TiSi2 [Cmcm], Re interstitial; PBEsol on r2SCAN geometries (remark: not checked against measurements); solution energy of Re relative to bulk Re: 3.02 eV
BiSbTe3 [P2/m], Pb replacing Sb, an ordered alloy; DD-RSH-CAM + a hydrogenic model with r2SCAN's band mass (remark: an unsure finite-size correction; spin-orbit coupling matters here, and is left out; this method missed its lab check); (0/-) CTL above the VBM: 0.00 eV; (0/-) CTL below the CBM: 0.47 eV
wurtzite GaN [P63mc], Ag replacing Ga, charge 0, spin 1, about Cs symmetry, nucleus: Ga with 4 N at 1.94 to 1.95 Å, 1.94 Å from the atom with the most spin, mean of 2 alike, the lower in axial coupling's size of 2 such; PBEsol on HSE06 geometries (remark: the isotropic part lacks core polarization); isotropic hf interaction constant a of ⁶⁹Ga: -23.4 MHz; dipolar hyperfine coupling T(⁶⁹Ga) (A∥ = A_iso + 2T): -0.72 MHz
cyclo[CH(CH2CH3)CH2CH2CH2CH2](a) → cyclo[C(CH2CH3)CH2CH2CH2CH2](a) + H(a) step on a NiAl(100) slab with Al termination; harmonic transition-state theory on optB88-vdW//rev-vdW-DF2 (remark: the same calculation in rev-vdW-DF2 missed its lab check on barriers; further bonds break past the saddle); decadic logarithm of the forward rate coefficient in s⁻¹ at 200 °C: 2.4; decadic logarithm of the forward rate coefficient in s⁻¹ at 300 °C: 4.1; decadic logarithm of the forward rate coefficient in s⁻¹ at 400 °C: 5.3; log10(k_rev/s⁻¹) at 300 °C, per site at unit coverages: 0.4; log10 of the reactive uptake coefficient per gas-surface collision at T = 300 °C: -6.8
unsupported 6-cation-layer HfO2 (110) slab cleaved from the tetragonal P42/nmc phase, indexed on a 3.6 × 3.6 × 5.2 Å cell, with 2 NH3 taken up on each face per 26 Å² cell; r2SCAN+rVV10 (remark: not checked against measurements; it may have no barrier to the lower form; the bare film was held to its symmetry; sensitive to the arrangement of H; only metastable); ionization energy shift with respect to the bare film (referenced to the bulk band edge, average of both faces): -2.77 eV
amorphous In-Ga oxide (In:Ga = 3:1), Ga atom (neighbours O at 1.87, 1.87 and 1.93 Å; H at 1.54 Å; nearest metal In at 2.93 Å; 1.54 Å from the defect) at an O vacancy holding one H (charge 0; as H on metal; the missing O was bonded to 2 In and 1 Ga; nearest metals In at 2.0 Å, Ga at 2.2 Å, Ga at 2.9 Å, In at 3.3 Å and In at 3.6 Å); r²SCAN (remark: a learned potential made the glass; it may ionize in a larger cell; this form is never the stable one in HSE06); local s spin magnetization inside the PAW sphere: 0.007 electrons; p-projected spin density integrated over the atomic PAW sphere: 0.009 electrons; n_d↑ − n_d↓ in the atom's PAW sphere: 0.002 electrons
amorphous Si3N4 with 4.3 NH2 and 4.3 NH per nm², etch step (*N)3Si(NH2) + HF(g) → (*N)2SiF(NH2) + *NH (HF breaking the Si-N back bond, with a neighbouring group of the surface as the proton's relay), at the Si that starts bonded to N at 1.72, N at 1.75, N at 1.77 and N at 1.77 Å, whose 1.77 Å bond breaks, 1.16 nm² cell; rev-vdW-DF2//r2SCAN+rVV10 (remark: r2SCAN+rVV10 missed its lab check on barriers; a barrierless path may exist; a higher saddle may lie on the way; its edge-sharing tetrahedra may be unusually reactive; one patch of a glass that a learned potential made; one site of one small amorphous model; the saddle covers only a later part of the step; the surface is metastable, as it has a lower form); reaction barrier measured from the adsorbed initial state: 2.16 eV; E(TS) − E(separated reactants): 1.18 eV
fluorinated bixbyite In2O3(111), with 3.4 bridging F per nm², C atom (in CHO2; bonded to H and 2 O) of reacted HCOOH (split into CHO2 (on In) and H (on O)), coverage 0.56 per nm²; HSE06 ΔSCF on r2SCAN+rVV10 geometries (remark: not checked against measurements; other products may be lower; less sure, as electrons probably drifted into a level that the hole pulls down); C 1s core-level shift relative to C bonded to H and 2 O in gas-phase HCOOH: -1.35 eV
reaction Si3H8* → SiH3SiHSiH3* + H* on Si-terminated CoSi2(111) precovered with 3.4 acac per nm², 1.49 nm² cell, acac: acetylacetonate; harmonic transition-state theory on RPBE//rev-vdW-DF2 (remark: the layer has a lower arrangement that the search missed; the barrier may be too high, as the path starts above the reactants' lowest state; the surface itself rearranges; the layer rearranges into a higher form than its reference, and a lower one may exist; the barrier may be too low, as DFT didn't follow the whole path; the reactant is unbound in this method, so this means little); decadic logarithm of the forward rate coefficient in s⁻¹ at 200 °C: -12.3; decadic logarithm of the forward rate coefficient in s⁻¹ at 300 °C: -8.2; decadic logarithm of the forward rate coefficient in s⁻¹ at 400 °C: -5.3
fluorinated (0001)-oriented alpha-phase Al2O3, fluorine areal density 15.3×10¹⁴ cm⁻², ligand transfer F* + SnCl4 → Cl* + SnFCl3, which hands Cl to a top Al atom (originally bonded to 3 O and 3 F), 1.37 nm² cell; r2SCAN+rVV10 (remark: this method missed its lab check on barriers; a lower path may exist; a surface atom is also pulled from its site; the product has a lower form); effective activation energy E_a,eff (largest uphill climb from any state to a later one, desorption included): 3.55 eV
Hf2Si2O5N2 (amorphous), reaction Si-N + HBr → Si-Br + H-N of one molecule with one Si-N bond, mean over 3 typical bonds; r2SCAN+rVV10 (remark: this method missed its lab check on reaction energies; a learned potential made the glass; the search is unsure in glasses with a metal; many such bonds gave no path; at some sites the attacked bond doesn't fully break); Δ_rE relative to the infinitely separated molecule and glass, negative if exoergic: 0.51 eV
pristine tetragonal SrTiO3(001) with TiO2 termination, etch step CCl4(g) → CCl3 (on 2 Ti) + Cl (on 1 Ti), where the CCl3 is held only through its Cl, with no bond from its C to the surface (CCl4 breaking its C-Cl bond), 1.21 nm² cell; r2SCAN+rVV10 (remark: the saddle may be that of another motion); Bader charge of the reacting Ti atom in the activated complex: 2.30 e; Bader charge of the reacting O atom in the activated complex: -1.20 e; Bader charge of the reacting C atom in the activated complex: 0.44 e; Bader charge of the reacting Cl atom in the activated complex: -0.63 e
oxygen vacancy near the HfO2/GaAs(110) interface, 2.0 Å into the amorphous HfO2 from interface 1, the upper (110) face of GaAs against HfO2, at a site bonded to 3 Hf; HSE06 (remark: one site in one model; this method missed its lab check; includes rebonding); defect transition level above the valence band of GaAs for charge +1 → 0, without lattice relaxation after the transition: 1.26 eV; Franck-Condon shift in the final state of the +1 → 0 charge transition: 0.76 eV; defect transition level above the valence band of GaAs for charge 0 → +1, without lattice relaxation after the transition: -0.32 eV; Franck-Condon shift in the final state of the 0 → +1 charge transition: 0.83 eV; mass-weighted distortion ΔQ (+1/0): 5.9 amu^½ Å
Ga(OH)2(H2O)-PH2 (GaP cluster model), second intermediate of Ga-P bond oxidation by H2O2 in aqueous solution, 3 further explicit waters, etchant at 1 mol/L, multistep oxidation; at this point: with the bond whole and a new group other than water on the metal; B3LYP-D4/C-PCM; gallium–phosphorus separation along the bond to the leaving group: 2.668 Å
bond-breaking step HCOOH* → CHOH* + oxygen adatom on ruthenium (0001) with a preadsorbed CH2CHCHCH2 density of 2.0 nm⁻², 1.02 nm² cell; harmonic transition-state theory on optB88-vdW//rev-vdW-DF2 (remark: the same calculation in rev-vdW-DF2 missed its lab check on clean surfaces' barriers; any barrier to entering the layer is left out); log10 of the unblocked reaction probability per gas-surface encounter at 300 °C (no blocking by the layer): -3.4
the gas-phase protolysis SiBr4 + CH3CH(CH3)OH → SiBr3OCH(CH3)2 + HBr; transition-state theory with Eckart tunneling on ωB97M-V//ωB97X-D3(BJ) (remark: this method missed its lab check on rates; part of the path wasn't followed, so the barrier may be higher); log10 P_rxn (per collision, T = 100 °C, high-pressure limit): -12.5; log10 P_rxn (per collision, T = 200 °C, high-pressure limit): -11.1; log10 P_rxn (per collision, T = 300 °C, high-pressure limit): -10.3; log10 P_rxn (per collision, T = 400 °C, high-pressure limit): -9.7